Crystal  Symmetry  Case  Method  Remark  Result
N3≡Ga• + OH near the polar-face SiO2/Al0.25Ga0.75N interface  -  0.5 Å into the Al0.25Ga0.75N from interface 1, the metal face, (0001), of Al0.25Ga0.75N against SiO2  HISS  one site in one model; the site was built around H, so may be tight; a lower structure may be missing; the passivant also bonds to other atoms; not checked against measurements  E_b (positive if bound) relative to an isolated OH radical at fixed charge 0 5.38 eV; ΔE_b (positive if bound) relative to a free OH radical for E_F = E_VBM(Al0.25Ga0.75N) 1.77 eV; passivation energy relative to a free OH radical (positive for binding), mid-gap Fermi level in Al0.25Ga0.75N 4.07 eV; binding energy (bound if positive) w.r.t. the free OH radical, n-type limit with E_F at the CBM of Al0.25Ga0.75N 5.04 eV
6-atom iron cluster supported on monolayer PtSe2 in the 1T phase  -  unreacted with the surface  rev-vdW-DF2  the same calculation in r2SCAN+rVV10 missed its lab check; a larger cell may hold a lower, longer shape; rests on an intact structure that is metastable against reacting with the surface; the flat form may be barely stable, or a saddle; the flat form isn't level  E_upright/heaped − E_flat -0.45 eV
rutile SnO2  P42/mnm  Nb on Sn's site next to Zn on Sn's site, charge +1, spin 1, about C1 symmetry, nucleus: Sn with 6 O at 2.03 to 2.08 Å, 4.7 Å from the atom with the most spin  DD-PBE0 on HSE06 geometries  -  N↑ − N↓ in the atom's Voronoi cell -0.001 electrons
HfO2  Pca21  Sc on Hf's site next to Zr on Hf's site, charge 0, spin 1/2, about C1 symmetry, nucleus: Hf with 7 O at 2.03 to 2.24 Å, 2.24 Å from the atom with the most spin  r²SCAN on HSE06 geometries  the electron may be partly the host's own  N↑ − N↓ in the atom's Voronoi cell -0.010 electrons
TiAlN2  I41/amd  C migration by the interstitial mechanism, at rest C takes a site of N and pushes that atom out, at the highest saddle for diffusion in three dimensions, C next to 2 N and 1 Al and 1 Ti  r²SCAN  rough, from a coarse k-mesh  relaxation volume 13.0 Å³
pseudomorphic Al0.25Ga0.75N on GaN(0001)  -  Ga atom (bonded to 1 H at 1.82 Å and 4 N at 1.97 to 2.03 Å; bonded to the added H; 1.6 Å into the GaN from the interface at the N face (000-1) of GaN) at interstitial H (charge -1; 2.3 Å into the GaN from the interface at the N face (000-1) of GaN) in a stack  HSE06 ΔSCF  atoms' shifts narrowly missed their lab check; one small model of the interface; the alloy is an ordered stand-in  Ga 2p core-level shift (CLS) referenced to the same atom in the defect-free cell -0.71 eV
amorphous indium gallium zinc oxide with an atomic ratio of In:Ga:Zn = 3:1:1  -  Zn atom (bonded to 5 O at 1.95 to 2.22 Å), defect-free, quenched sample 7  r²SCAN with semicore states  such values missed their lab check; a learned potential made the glass; the sign means little, as η is near 1  C_Q (e²qQ/h) of ⁶⁷Zn 17.6 MHz
C  Fd-3m  Li on C's site, charge 0, spin 3/2, about C3v symmetry, nucleus: C with 4 C at 1.49 to 1.55 Å, 4.16 Å from the atom with the most spin, mean of 3 alike  HSE06  -  smallest-magnitude principal value of the ¹³C hyperfine tensor -2.92 MHz; intermediate-magnitude principal value of the ¹³C hyperfine tensor -5.13 MHz; largest-magnitude principal value of the ¹³C hyperfine tensor -5.68 MHz; core contribution to A_iso(¹³C) 0.07 MHz
SnS-type PbSnSSe monolayer with Sn and S on top and Pb and Se on the bottom  -  relaxed from a polar start  HSE06 on r²SCAN+rVV10 geometries  not checked against measurements; another form is lower than the polar one  calculated bandgap 1.9 eV
Ga3AlP4  P-43m  interstitial N atom, an ordered alloy, with the pure elements as reservoirs  HSE06  a lower state may be missing; not checked against measurements  defect formation energy at mid-gap 2.32 eV; stable charge state q at midgap E_F 0.00 e; formation energy at the VBM for charge state +2 1.89 eV; formation energy at the VBM for charge state +1 2.02 eV; formation energy at the VBM for charge state 0 2.32 eV; formation energy at the VBM for charge state -1 3.58 eV
α-cristobalite SiO2(101) with 4.9 single silanols per nm²  -  band of the Sn-O stretch of OH bonded to Hf and Sn (one mode per cell) at the reacting site after the step Sn-O-H* + HfCl4 → Sn-O-HfCl3* + HCl (earlier: SnCl4 binds at O-H and loses Cl as HCl, then H2O replaces the grafted group's Cl with OH, releasing HCl (three times)), 1.6 nm² cell  rev-vdW-DF2  the product may have lower forms  bond length averaged over the stretching bonds 2.100 Å
surface step BH3* + Cl* → BH2* + HCl* on the (110) face of tungsten  -  -  rev-vdW-DF2  -  boron-hydrogen distance in the activated complex (bond being broken) 1.98 Å; H-Cl bond length in the transition state (forming bond) 1.38 Å; transition-state imaginary-mode wavenumber with immobile slab atoms, sign dropped 262 cm-1; q_ads(TS), net Bader charge -0.85 e; zero-point vibrational energy correction to the forward reaction barrier -0.13 eV